DFT results

Compound; System; Method; Highest harmonic vibrational frequency of the guest (sheet fixed) [cm-1]; 2nd highest harmonic wavenumber of the guest with the sheet frozen [cm-1]; 3rd highest guest harmonic frequency in the rigid-membrane approximation [cm-1]; Harmonic frequency of the guest's 4th highest mode (frozen sheet) [cm-1]; Harmonic frequency of the guest's 5th highest mode (frozen sheet) [cm-1]; Magnitude of the imaginary frequency along the path for a fixed sheet [cm-1]
single HF molecule on a suspended graphene membrane with one hydrogen-passivated pore (six atoms of one ring removed, 6 edge sites, one H per site); at the transition state for passing through; r²SCAN+rVV10; 3851; 480; 367; 281; 241; 119